First-principles data

We ran r²SCAN+rVV10 on KSr2Ir in R-3m and found that its bulk modulus is 12 GPa.
We ran r²SCAN+U on monoclinic Ca₉FeO₁₀ in #12 and found that its bulk modulus is 121 GPa.
We ran r²SCAN+rVV10 on Ga2BAsS2 in P3m1 and found that its bulk modulus is 50 GPa.
When In6MoO12 in R3 is calculated with r²SCAN, the bulk modulus is 151 GPa.
We ran r²SCAN+rVV10 on monoclinic AlNOF₄ in #7 and found that its bulk modulus is 53 GPa.
We ran r²SCAN on rhombohedral Ca₂Mg₆SnP₆ in #148 and found that its bulk modulus is 61 GPa.
When monoclinic GaRuO₄ in #14 is calculated with r²SCAN, the bulk modulus is 225 GPa.
We ran r²SCAN+U on triclinic Cu₄ZnTa₂SbO₁₂ in #1 and found that its bulk modulus is 169 GPa.
We ran GGA-PBEsol on trigonal LiSb₃Te₂ in #164 and found that its bulk modulus is 41 GPa.
When monoclinic Pt₁₃V₈O₄₂ in #12 is calculated with r²SCAN+U, the bulk modulus is 182 GPa.
When monoclinic AuSi₂P₃ in #9 is calculated with r²SCAN+rVV10, the bulk modulus is 106 GPa.
We ran r²SCAN on rhombohedral Ba₆SnNb₄O₁₈ in #166 and found that its bulk modulus is 127 GPa.